Calculated properties

## Ga4AlInAs2Sb4 in C2
r2SCAN-L results
formation enthalpy: -0.27 eV per atom

## Zr3Zn in I4/mmm
PBEsol results
formation enthalpy: -0.14 eV per atom

## AgInSnS4 in I-4
PET-OMat-S (machine-learned potential) results
formation enthalpy: -0.40 eV per atom

## Ca2GeO4 in Fddd
PBEsol+D3(BJ) results
remark: doubtful: it includes the strain energy of another functional's geometry
formation enthalpy: -2.73 eV per atom

## Ge2SnS2Se4 in P3m1
LDA results
remark: doubtful: it includes the strain energy of another functional's geometry
formation enthalpy: -0.23 eV per atom

## Hf-Zr-Cu compound Hf4ZrCu in P4/mmm
vdW-DF2 results
formation enthalpy: -0.06 eV per atom

## scandium indium bismuth oxide ScIn3Bi2O4 in Amm2
SevenNet-0 (machine-learned potential) results
formation enthalpy: -1.39 eV per atom

## K2Na2MgZn3P4 in Fmm2
PET-OMAD-S (machine-learned potential) results
formation enthalpy: -0.46 eV per atom

## magnesium thallium nitride Mg3TlN in Pm-3m
OFR2 results
formation enthalpy: -0.40 eV per atom

## copper vanadium sulfide Cu3VS4 in P-43m
HSE06 results
formation enthalpy: -0.56 eV per atom

## sodium silver gold fluoride Na2AgAuF8 in Fmmm
PBEsol results
formation enthalpy: -1.71 eV per atom

## Tl2NiBr5 in I4mm
r2SCAN results
formation enthalpy: -0.82 eV per atom

## yttrium niobium sulfide Y6NbS12 in R-3
rMS-RPBEl results
remark: doubtful: it includes the strain energy of another functional's geometry
formation enthalpy: -1.70 eV per atom

## yttrium indium gallium nitride Y2In3Ga3N8 in P3m1
PET-OMat-S (machine-learned potential) results
formation enthalpy: -0.47 eV per atom

## Mg-Pd-Zn-Ga compound MgPd4Zn2Ga in P4/mmm
MACE-MPA-0 (machine-learned potential) results
formation enthalpy: -0.64 eV per atom

## beryllium zinc telluride BeZnTe2 in Pmn2_1
PBEsol results
formation enthalpy: -0.36 eV per atom